Crystal	Symmetry	System	Theory	Result
Zr2CN	P4/mmm	(110) slab, 7.0-Å-thick slab	GGA-PBE	average nearest-neighbor distance 2.269 Å; slab thickness between the outermost nuclei 4.753 Å; min. internuclear distance 2.201 Å
4H hexagonal silver	-	(0001) slab, 4.7-Å-thick slab	GGA-PBEsol	average nearest-neighbor distance 2.870 Å; slab thickness between the outermost nuclei 2.360 Å; min. internuclear distance 2.870 Å
HfSnSe2Te2	Pm	2D slab, 2 layers thick	r2SCAN+D3(BJ)	average nearest-neighbor distance 2.734 Å; vertical distance between the top and bottom atoms 10.16 Å; mean layer spacing 6.660 Å
2H-aluminum phosphide	-	(10-10) slab, 16.7-Å-thick slab	GGA-PBEsol	average nearest-neighbor distance 2.342 Å; slab thickness between the outermost nuclei 14.92 Å; min. internuclear distance 2.257 Å
TiWSi4	F222	(110) surface, 4.0 Å film	GGA-PBEsol	average nearest-neighbor distance 2.434 Å; slab thickness between the outermost nuclei 3.426 Å; min. internuclear distance 2.391 Å
WMoN	Imma	(110) slab, 5.9-Å-thick slab	GGA-PBEsol	average nearest-neighbor distance 1.996 Å; slab thickness between the outermost nuclei 4.870 Å; min. internuclear distance 1.911 Å
VPt3	Pm-3m	(111) surface, 9.1 Å film	GGA-PBE	average nearest-neighbor distance 2.632 Å; slab thickness between the outermost nuclei 6.809 Å; min. internuclear distance 2.590 Å
Pb3SnSeTe3	P4/mmm	(110) slab, 12.9-Å-thick slab	GGA-PBE	average nearest-neighbor distance 3.023 Å; slab thickness between the outermost nuclei 9.961 Å; min. internuclear distance 2.864 Å
ordered Ge0.5SiSn0.5C	P3m1	(11-20) slab, 7.1-Å-thick slab	GGA-PBE	average nearest-neighbor distance 1.986 Å; slab thickness between the outermost nuclei 6.952 Å; min. internuclear distance 1.797 Å
Ta2ReRu	Fm-3m	(110) slab, 6.8-Å-thick slab	GGA-PBE	average nearest-neighbor distance 2.701 Å; slab thickness between the outermost nuclei 4.495 Å; min. internuclear distance 2.653 Å
GeSiO4	Cmmm	(010) surface, 9.2 Å film	GGA-PBEsol	average nearest-neighbor distance 1.800 Å; slab thickness between the outermost nuclei 8.426 Å; min. internuclear distance 1.703 Å
CoNiAl2	I4/mmm	(100) slab, 6.1-Å-thick slab	GGA-PBE	average nearest-neighbor distance 2.452 Å; slab thickness between the outermost nuclei 4.323 Å; min. internuclear distance 2.402 Å
NbSb2 (niobium diantimonide)	C2/m	(010) slab, 5.4-Å-thick slab	GGA-PBEsol	average nearest-neighbor distance 2.747 Å; slab thickness between the outermost nuclei 4.154 Å; min. internuclear distance 2.579 Å
AlN (aluminum nitride)	-	thin film exposing the (11-20) face, ≈11 Å thick, Al → Ga substitution at the outermost Al sites	GGA-PBE	average nearest-neighbor distance 1.882 Å; vertical distance between the top and bottom atoms 9.493 Å; first-neighbor distance from a substitutional site to the film's host atoms 1.850 Å
NiAs-type chromium antimonide	-	(11-20) slab, 8.0-Å-thick slab	GGA-PBE	average nearest-neighbor distance 2.698 Å; slab thickness between the outermost nuclei 6.292 Å; min. internuclear distance 2.681 Å
ordered TiGe0.5Si1.5	C2	(100) slab, 6.3-Å-thick slab	GGA-PBEsol	average nearest-neighbor distance 2.537 Å; slab thickness between the outermost nuclei 4.425 Å; min. internuclear distance 2.502 Å
ordered W0.6Mo0.4Si2	Fmmm	(001) slab, 11.3-Å-thick slab	r²SCAN	average nearest-neighbor distance 2.539 Å; slab thickness between the outermost nuclei 9.084 Å; min. internuclear distance 2.503 Å
rhombohedral Bi2Se3	R-3m	sheet, 3 layers	r2SCAN+D3(BJ)	average nearest-neighbor distance 2.896 Å; vertical distance between the top and bottom atoms 26.58 Å; mean layer spacing 9.795 Å
NbN	I41md	(110) surface, 7.1 Å film	GGA-PBEsol	average nearest-neighbor distance 2.125 Å; slab thickness between the outermost nuclei 5.994 Å; min. internuclear distance 2.086 Å
PbSnS2	R-3m	(11-20) slab, 6.3-Å-thick slab	GGA-PBE	average nearest-neighbor distance 2.785 Å; slab thickness between the outermost nuclei 4.006 Å; min. internuclear distance 2.656 Å
HfTa2Si6	C222	(001) slab, 13.3-Å-thick slab	r²SCAN	average nearest-neighbor distance 2.576 Å; slab thickness between the outermost nuclei 11.23 Å; min. internuclear distance 2.550 Å
ordered RbCsSe1.5S1.5	Cm	(010) slab, 11.9-Å-thick slab	GGA-PBE	average nearest-neighbor distance 2.715 Å; slab thickness between the outermost nuclei 11.70 Å; min. internuclear distance 2.081 Å
rutile VO2	P42/mnm	(100) surface, 4.6 Å film	GGA-PBE	average nearest-neighbor distance 1.806 Å; slab thickness between the outermost nuclei 4.199 Å; min. internuclear distance 1.801 Å
fluorite-type cobalt disilicide	-	(111) slab, 9.3-Å-thick slab	GGA-PBE	average nearest-neighbor distance 2.312 Å; slab thickness between the outermost nuclei 7.610 Å; min. internuclear distance 2.292 Å